When ZnZr5 (#123) is calculated with MACE-MPA-0 (machine-learned potential), the volume is 21.8 Å³ per atom.
When PtCu2Al (Pmm2) is calculated with r2SCAN, the volume is 13.0 Å³ per atom.
We ran SevenNet-0 (machine-learned potential) on K2MgGeSe4 (I-42m) (+3.6% biaxial strain in the (110) plane) and found that its volume is 29.5 Å³ per atom.
We ran OFR2 on AuInSb (#156) (remark: doubtful: it relaxed to a cell whose proportions differ from the given one's by over 8%) and found that its volume is 24.1 Å³ per atom.
We ran HISS on Ge2Si3Sn5 (#160) (at 2 GPa) and found that its volume is 26.6 Å³ per atom.
When As3Ga4P (#115) is calculated with LDA, the volume is 21.3 Å³ per atom.
When Ga8NP7 (#115) is calculated with r2SCAN, the volume is 18.9 Å³ per atom.
When Cu2In2Sb (P-3m1) is calculated with MACE-MPA-0 (machine-learned potential), the volume is 21.6 Å³ per atom.
We ran r2SCAN+rVV10 on GaMgNi (#38) and found that its volume is 16.1 Å³ per atom.
When CrFe2Pd2 (#139) is calculated with PBEsol (remark: doubtful), the volume is 12.5 Å³ per atom.
When Cu4Sn (#87) is calculated with PBEsol, the volume is 13.3 Å³ per atom.
We ran HSE06 on BaSr3Mg2Sb4 (Cm) and found that its volume is 35.5 Å³ per atom.